{"formula": "InHgCuTe3", "sg": "Cm", "xc": "r2SCAN+rVV10", "calculated density [g/cm3]": 6.72, "energy relative to competing phases [meV/atom]": 4, "cohesive energy (E_coh) [eV per atom]": 2.78}
{"formula": "BiCdO2Cl", "sg": "P21/m", "xc": "r2SCAN+D4", "calculated density [g/cm3]": 6.91, "energy relative to competing phases [meV/atom]": -17}
{"formula": "LiGaSe2 (lithium gallium selenide)", "sg": "P3m1", "xc": "r2SCAN+rVV10", "calculated density [g/cm3]": 4.30, "energy relative to competing phases [meV/atom]": 143, "cohesive energy (E_coh) [eV per atom]": 3.41, "experiment": "LiGaSe2 (Pna21): density 4.24 g/cm³ (single crystal, calculated from X-ray cell)"}
{"formula": "LaPdAsO", "sg": "P4/nmm", "xc": "r2SCAN", "calculated density [g/cm3]": 7.42, "energy relative to competing phases [meV/atom]": 174, "cohesive energy (E_coh) [eV per atom]": 5.32, "density of states at the Fermi level [per eV per atom]": 0.21}
{"formula": "Co10Ge3Si7", "sg": "P21", "xc": "r2SCAN", "calculated density [g/cm3]": 7.61, "energy relative to competing phases [meV/atom]": 40, "cohesive energy (E_coh) [eV per atom]": 4.91, "density of states at the Fermi level [per eV per atom]": 0.18}
{"formula": "TaS2Cl2", "sg": "P-1", "xc": "r2SCAN", "calculated density [g/cm3]": 4.51, "energy relative to competing phases [meV/atom]": 31, "cohesive energy (E_coh) [eV per atom]": 4.48}
{"formula": "Ti6CO2", "sg": "P-31m", "xc": "r2SCAN", "calculated density [g/cm3]": 4.94, "energy relative to competing phases [meV/atom]": 53, "cohesive energy (E_coh) [eV per atom]": 6.14, "density of states at the Fermi level [per eV per atom]": 0.78}
{"formula": "Nb8Cs3O12", "sg": "I4/mmm", "xc": "r2SCAN", "calculated density [g/cm3]": 6.08, "cohesive energy (E_coh) [eV per atom]": 6.11, "density of states at the Fermi level [per eV per atom]": 0.252}
{"formula": "Hf7Sr16TlO32", "sg": "P2/m", "xc": "r2SCAN", "calculated density [g/cm3]": 6.51, "energy relative to competing phases [meV/atom]": 33, "cohesive energy (E_coh) [eV per atom]": 6.22, "density of states at the Fermi level [per eV per atom]": 0.05}
{"formula": "NiSr2F6", "sg": "Pbca", "xc": "r2SCAN+U+rVV10", "calculated density [g/cm3]": 4.84, "energy relative to competing phases [meV/atom]": 20}
{"formula": "GaPd2La3", "sg": "Cmcm", "xc": "r2SCAN", "calculated density [g/cm3]": 7.34, "energy relative to competing phases [meV/atom]": 11, "cohesive energy (E_coh) [eV per atom]": 4.59, "density of states at the Fermi level [per eV per atom]": 0.75}
{"formula": "Pd2W", "sg": "Immm", "xc": "r2SCAN", "calculated density [g/cm3]": 14.81, "energy relative to competing phases [meV/atom]": 43, "cohesive energy (E_coh) [eV per atom]": 5.43, "density of states at the Fermi level [per eV per atom]": 0.55}
{"formula": "KB3C2N2", "sg": "P-6", "xc": "r2SCAN+rVV10", "calculated density [g/cm3]": 1.99, "cohesive energy (E_coh) [eV per atom]": 6.39}
{"formula": "Ac3SbTe3", "sg": "P213", "xc": "r2SCAN+rVV10", "calculated density [g/cm3]": 7.95, "energy relative to competing phases [meV/atom]": -30, "cohesive energy (E_coh) [eV per atom]": 4.95}
{"formula": "Ga4Y4Ba", "sg": "Pmmn", "xc": "r2SCAN+rVV10", "calculated density [g/cm3]": 5.12, "energy relative to competing phases [meV/atom]": 36, "cohesive energy (E_coh) [eV per atom]": 4.18, "density of states at the Fermi level [per eV per atom]": 0.56}
{"formula": "ZrB2H8F2", "sg": "Fmm2", "xc": "r2SCAN+rVV10", "calculated density [g/cm3]": 2.17, "energy relative to competing phases [meV/atom]": 25, "cohesive energy (E_coh) [eV per atom]": 3.91}
{"formula": "RuDyGeSi", "sg": "P21/m", "xc": "r2SCAN", "calculated density [g/cm3]": 8.32, "energy relative to competing phases [meV/atom]": -13, "density of states at the Fermi level [per eV per atom]": 0.32}
{"formula": "InAuPd2", "sg": "P4/mmm", "xc": "r2SCAN", "calculated density [g/cm3]": 13.11, "energy relative to competing phases [meV/atom]": -41, "cohesive energy (E_coh) [eV per atom]": 3.98, "density of states at the Fermi level [per eV per atom]": 0.18}
{"formula": "NiCaGe", "sg": "Pnma", "xc": "r2SCAN", "calculated density [g/cm3]": 5.33, "energy relative to competing phases [meV/atom]": 47, "cohesive energy (E_coh) [eV per atom]": 4.08, "density of states at the Fermi level [per eV per atom]": 0.63}
{"formula": "Mo3CaS4", "sg": "P-1", "xc": "r2SCAN", "calculated density [g/cm3]": 4.67, "energy relative to competing phases [meV/atom]": 28, "cohesive energy (E_coh) [eV per atom]": 5.00}
{"formula": "HfGeO4 (hafnium germanate)", "sg": "P1", "xc": "r2SCAN", "calculated density [g/cm3]": 8.40, "energy relative to competing phases [meV/atom]": 39, "cohesive energy (E_coh) [eV per atom]": 6.39}
{"formula": "V2BaTeO8", "sg": "P21/c", "xc": "r2SCAN", "calculated density [g/cm3]": 4.55, "energy relative to competing phases [meV/atom]": 3, "cohesive energy (E_coh) [eV per atom]": 5.43}
{"formula": "TlGaSe2 (thallium gallium diselenide)", "sg": "I4/mcm", "xc": "r2SCAN+rVV10", "calculated density [g/cm3]": 6.94, "energy relative to competing phases [meV/atom]": -81, "cohesive energy (E_coh) [eV per atom]": 3.37, "experiment": "density 6.72 g/cm³ (TlSe type, high-pressure form II, directly measured density)"}
{"formula": "Ga3Si4S3", "sg": "P-3m1", "xc": "r2SCAN+rVV10", "calculated density [g/cm3]": 3.27, "energy relative to competing phases [meV/atom]": 29, "cohesive energy (E_coh) [eV per atom]": 4.19}
{"formula": "Ti5Ru10Sn2Si3", "sg": "C2/m", "xc": "r2SCAN+rVV10", "calculated density [g/cm3]": 9.35, "energy relative to competing phases [meV/atom]": 24, "cohesive energy (E_coh) [eV per atom]": 6.48}
{"formula": "SnPdSc", "sg": "F-43m", "xc": "LDA", "calculated density [g/cm3]": 7.31, "energy relative to competing phases [meV/atom]": 58, "density of states at the Fermi level [per eV per atom]": 1.00}
{"formula": "BiAg2O4", "sg": "P2/m", "xc": "r2SCAN", "calculated density [g/cm3]": 6.97, "energy relative to competing phases [meV/atom]": 85, "cohesive energy (E_coh) [eV per atom]": 3.24, "density of states at the Fermi level [per eV per atom]": 0.09}
{"formula": "Hg2Pd9Sr", "sg": "I4/mmm", "xc": "r2SCAN", "calculated density [g/cm3]": 11.82, "energy relative to competing phases [meV/atom]": 79, "cohesive energy (E_coh) [eV per atom]": 3.52, "density of states at the Fermi level [per eV per atom]": 0.95}
{"formula": "Ir3ThNaSi3", "sg": "P4/nmm", "xc": "r2SCAN+rVV10", "calculated density [g/cm3]": 10.68, "energy relative to competing phases [meV/atom]": 17, "cohesive energy (E_coh) [eV per atom]": 6.50, "density of states at the Fermi level [per eV per atom]": 0.40}
{"formula": "Mo4KC14S8", "sg": "P3", "xc": "r2SCAN", "calculated density [g/cm3]": 3.21, "energy relative to competing phases [meV/atom]": 22, "cohesive energy (E_coh) [eV per atom]": 6.16, "density of states at the Fermi level [per eV per atom]": 0.12}
{"formula": "Pd5Fe2", "sg": "C2/c", "xc": "r2SCAN", "calculated density [g/cm3]": 10.61, "energy relative to competing phases [meV/atom]": 32, "cohesive energy (E_coh) [eV per atom]": 4.39, "density of states at the Fermi level [per eV per atom]": 0.62}
{"formula": "Ti2HfN3", "sg": "Immm", "xc": "r2SCAN", "calculated density [g/cm3]": 8.51, "energy relative to competing phases [meV/atom]": 32, "cohesive energy (E_coh) [eV per atom]": 6.92, "density of states at the Fermi level [per eV per atom]": 0.40}